DFT results

Q: What does DFT-PBEsol give for the band of the Si-O stretch of OH bonded to Si (2 modes per cell) at the reacting site before the step O-H* + Hf(NEtMe)4 → O-Hf(NEtMe)3* + HNEtMe on Si(100)-(2×1), with one OH and one H on each dimer, and every OH on the same side of the row (1.2 nm² cell)?
A: The intensity-weighted ⟨ν̃_harm⟩ is 797 cm-1.

Task: estimate the DFT (r2SCAN) result for the Σ13 (320)[001] symmetric tilt grain boundary in rock-salt TiN (remark: not checked against measurements).
Answer: separation work 2.26 J m⁻²

Task: estimate the B3LYP-D4/C-PCM result for the second transition state in the aqueous cleavage of the Si-H bond of Si(BH3⁻)(SiH3)(OH)-H (a cluster model of silicon with boron) by F⁻ (3 further explicit waters, etchant at 1 mol/L, associative path; at this point: Si-H breaks and 2 H transfers) (remark: continuum solvation is poor at so high a charge).
Answer: r(Si–H_leaving) 2.362 angstrom and magnitude of the imaginary wavenumber 271 cm-1

Task: estimate the PW6B95-D3(BJ)//ωB97X-D3(BJ) result for the reactant complex of the gas-phase protolysis WOCl4 + (CH3)2NNH2 → WO(CH3N(CH3)NH)Cl3 + HCl (singlet) (remark: not checked against measurements).
Answer: enthalpy change from the free reactants at 298 K -89.6 kJ/mol

Q: What does ωB97X-D3(BJ) give for gaseous MoCpCl(CO)⁺ (doublet, cation of: carbonylchloro(cyclopentadienyl)molybdenum) (remark: a ground state's spin is unsure)?
A: The shortest distance from the central molybdenum atom to a ligand carbon atom is 2.041 angstrom, the max. central atom-ligand distance d(Mo-C) is 2.366 angstrom, the Mo–Cl distance is 2.202 angstrom, the angle between the Mo–C and Mo–Cl bonds is 94 °, the C–Mo–Cp bond angle is 101 ° and the Cl–Mo–Cp bond angle is 164 °.

Q: What does ωB97M-V/C-PCM//B3LYP-D4 give for the aqueous oxidation of the Si-Ge bond of Si(GeH3)(OH)2-GeH3 (a cluster model of SiGe) by peracetic acid (3 further explicit waters, etchant at 1 mol/L, multistep oxidation) (remark: this method missed its lab check)?
A: The relative Gibbs energy of the pre-reactive complex (25 °C, separated reactants as zero) is 18.3 kJ/mol, the ΔG_TS1 vs. isolated reactants (Si–O bond making plus 2 H transfers, T = 25 °C) is 85.2 kJ/mol, the Gibbs free energy change for forming the intermediate adduct from the separated reactants at 25 °C is 77.0 kJ/mol, the ΔG(isolated reactants → TS2) at 25 °C (Ge-O forms while Si-Ge and O-O break in TS2) is 84.3 kJ/mol and the ΔG of the product complex vs. separated reactants (25 °C) is -450.6 kJ/mol.

Task: estimate the HSE06 (partly with r2SCAN force constants) + T-matrix and Boltzmann transport result for a Mo dopant on an Al site in zinc-blende AlP (F4̄3m, No. 216) (q = +1, 2S = 2, no scattering by free electrons or holes) (remark: the same calculation in r2SCAN missed its lab check on dopants that give free carriers; the defect's scattering is probably a little low; leaves out scattering by the defect's spin or reorientation).
Answer: lattice contribution to the thermal conductivity at 300 K with 1 × 10¹⁷ defects per cm³ 105 W/m-K, lattice thermal conductivity at 300 K for a defect concentration of 1 × 10¹⁸ cm⁻³ 102 W/m-K, κ_ph (T = 300 K, n_def = 1 × 10¹⁹ cm⁻³) 86.3 W/m-K, κ_ph (T = 300 K, N_def = 1 × 10²⁰ cm⁻³) 47.6 W/m-K and phononic thermal conductivity at 300 K with 1 × 10²¹ defects per cubic centimetre 16.7 W/m-K

Q: What does scalar-relativistic r2SCAN give for an isolated In⁰–Ta⁰ atom pair (lowest-energy electronic solution found)?
A: The highest occupied molecular orbital energy at a separation of 1.5 Å is -4.14 eV, the highest occupied molecular orbital energy at a separation of 1.6 Å is -4.08 eV, the highest occupied molecular orbital energy at a separation of 1.8 Å is -4.27 eV, the highest occupied molecular orbital energy at a separation of 2 Å is -3.75 eV, the highest occupied molecular orbital energy at a separation of 2.2 Å is -3.55 eV and the highest occupied molecular orbital energy at a separation of 2.4 Å is -3.46 eV.